{"compound": "cubic ZnGa2O4(100) on top of fcc Rh(100)", "method": "r2SCAN+rVV10", "remark": "this method missed its lab check", "film's out-of-plane static permittivity": 10.5}
{"compound": "ferroelectric orthorhombic ZrO2(100) on top of bcc Mo(100)", "method": "r2SCAN+rVV10", "remark": "this method missed its lab check", "film's out-of-plane static permittivity": 21.0}
{"compound": "cubic C(111) on top of cubic CoSi2(111)", "method": "r2SCAN+rVV10", "remark": "this method missed its lab check", "film's out-of-plane static permittivity": 5.92}
{"compound": "I41/amd HfSiO4(101) on Fm-3m Ni(111)", "method": "r2SCAN+rVV10", "remark": "this method missed its lab check", "film's out-of-plane static permittivity": 11.6}
{"compound": "SiO2(100) (P4_12_12) on top of hexagonal Ru(10-11)", "method": "r2SCAN+rVV10", "remark": "this method missed its lab check", "film's out-of-plane static permittivity": 4.11}
{"compound": "cubic LaAlO3(110) (distorted by relaxation) on top of α-W(110)", "method": "r2SCAN+rVV10", "remark": "this method missed its lab check", "film's out-of-plane static permittivity": 27.5}
{"compound": "monoclinic ScAl3N4(010) on top of face-centered cubic Ag(111)", "method": "r2SCAN+rVV10", "remark": "this method missed its lab check", "film's out-of-plane static permittivity": 9.17}
{"compound": "monoclinic La2Si2O7(001) on top of α-Al(100)", "method": "r2SCAN+rVV10", "remark": "this method missed its lab check", "film's out-of-plane static permittivity": 10.7}